Calculated properties

| Formula | Symmetry | System | Theory | Remark | Result |
|---|---|---|---|---|---|
| HgZn4As3 | R-3m, no. 166 | - | PET-OMAD-S (machine-learned potential) | - | E_form -0.01 eV/atom |
| CaGeC2O6 | R-3 | - | MACE-MPA-0 (machine-learned potential) | - | frequency of the lowest Γ-point optical mode (negative values denote imaginary frequencies) -110.2 cm⁻¹ |
| MnFeSi | Cm, no. 8 | - | DFT-r2SCAN | - | E_form -0.22 eV/atom |
| CdHf2Mo | P4/mmm | - | PET-MAD-S 1.6 (machine-learned potential) | - | bulk modulus B0 117 GPa |
| Cu2AgSb | P4/mmm, no. 123 | - | PET-OMat-S (machine-learned potential) | without LO-TO splitting | ω_max(Γ) 157 cm⁻¹ |
| Fe7Ge | Fm-3m, no. 225 | - | DFT-HSE06 | doubtful: it includes the strain energy of another functional's geometry | E_form -0.01 eV/atom |
| Ni6Ag2Sn4BiSb | P1, no. 1 | - | DFT-r2SCAN | - | density 9.229 g/cm3; average nearest-neighbor distance ⟨dNN⟩ 2.584 Å; lattice parameter a 6.371 Å; cell length b 6.681 Å; unit-cell parameter c 6.685 Å; first-shell ⟨d⟩ at the Ag site 2.848 Å |
| Sr4Li3AgTe4F4 | I-42m, no. 121 | -2% [110] uniaxial strain | DFT-PBEsol | - | V/N 21.3 Å³/atom |